Calculated properties

Calculations on a surface Ta atom (bonded to 5 N, and to Cl of the adsorbate; 0.6 Å below the adsorbate-free surface's top heavy atom; one of 4 alike) beside reacted SnCl4 (split into Cl2Sn (on Ta) and 2 × Cl (on Ta)) on adsorbate-free cubic-phase TaN(100) with structural distortion (surface coverage 0.65 nm⁻²) with r2SCAN ΔSCF on r2SCAN+rVV10 geometries (remark: its lab check passed, but had no case like this; the thin slab distorts; the surface is metastable, as it has a lower form; the slab is probably too thin, so it may be 0.4 eV off; other products may be lower) yield a Ta 4f7/2 binding energy shift relative to the substrate peak of 0.04 eV, an initial-state component of the Ta 4f7/2 binding energy shift with respect to the substrate line of -0.03 eV and a Ta 4f7/2 final-state shift vs. the substrate line of 0.07 eV. Calculations on a Ta atom (in C6H19N3OTa; bonded to 3 N and O, and to 2 O of the surface) of the adsorbed product of the step O-Ta(NMe2)4* + H2O → O-Ta(NMe2)3(OH)* + HNMe2 (earlier: Ta(NMe2)5 binds at O-H and loses NMe2 as HNMe2) on amorphous Ta2O5 with 4.7 OH per nm² (coverage 0.79 per nm²) with r2SCAN ΔSCF on r2SCAN+rVV10 geometries (remark: its lab check passed, but had no case like this; one small patch, and a learned potential made the glass; the surface is metastable, as it has a lower form; the product may have lower forms; less sure for a transition metal in a compound) yield a Ta 4f7/2 binding energy shift relative to the substrate peak of -1.26 eV, an initial-state component of the Ta 4f7/2 binding energy shift with respect to the substrate line of -1.16 eV and a Ta 4f7/2 final-state shift vs. the substrate line of -0.10 eV.